Computed values

clean (010) surface of β-Ga₂O₃, reacted AlCl3 (split into AlCl2 (on Ga and O) and Cl (on Ga)), coverage 0.73 × 10¹⁴ cm⁻² by r2SCAN on r2SCAN+rVV10 geometries (remark: the surface is metastable, as it has a lower form; other products may be lower) => adsorbate-induced VL shift vs. the surface before adsorption 0.38 eV
aqueous reaction of H₃PO₄ with GeF₃-NH₂ (a model cluster for the oxidised surface of germanium nitride) that breaks the Ge–N bond, 3 additional explicit H₂O, etchant at 1 mol L⁻¹, associative reaction path by LC-ωPBE-D3(BJ)/SMD//B3LYP-D4 (remark: this method missed its lab check) => Gibbs free energy barrier at 25 °C (largest rise from the reactants or any preceding minimum) 93.5 kJ mol⁻¹, log10 of the Eyring rate constant per bond (s⁻¹) at 25 °C and 1 M etchant -3.6
OH-terminated α-Al₂O₃(0001) with 15.3 bridging OH nm⁻², band of the bend of OH bonded to two Al and Hf (the lower in wavenumber of 2 such; one mode per cell) at the reacting site after the step O-H* + O-Hf(OH)3* → (O)2Hf(OH)2* + H2O (earlier: HfCl4 binds at O-H and loses Cl as HCl, then H2O replaces the grafted group's Cl with OH, releasing HCl (three times)), 1.4 nm² surface cell by rev-vdW-DF2 (remark: such values missed their lab check in r2SCAN+rVV10; the product may have lower forms) => vibrational frequency in the harmonic approximation 860 cm^-1
monoclinic zirconia, Ca_Zr–Cl_O complex, charge -2, spin 1/2, on the O site with 3 Zr at a mean 2.09 Å, about C1 symmetry, nucleus: Cl with 2 Zr at 2.44 to 2.47 Å, 3 O at 2.62 to 2.78 Å and 1 Ca at 2.66 Å, part of the defect, 2.47 Å from the atom with the most spin by HSE (remark: the isotropic part lacks core polarization; in a test radical the isotropic part was over 25% off the all-electron value) => ³⁵Cl HFC tensor principal component (smallest in magnitude) -1.63 MHz, ³⁵Cl principal hyperfine coupling constant of intermediate magnitude -2.25 MHz, largest-magnitude principal component of A(³⁵Cl) -3.07 MHz